Computed values

DFT (r2SCAN) run on hydrogen interstitial close to the amorphous HfO₂/amorphous In₃GaZn₂O₈ interface, d = 5.6 Å from interface 2 into a-HfO₂, first shell: 1 Hf / 1 O (charge +1), 2 Hf (charge -1) (remark: one site in one model; one charge is only metastable; the same calculation in HSE06 missed its lab check) finished: (+1/-1) charge transition level above the a-In₃GaZn₂O₈ VBM = 2.51 eV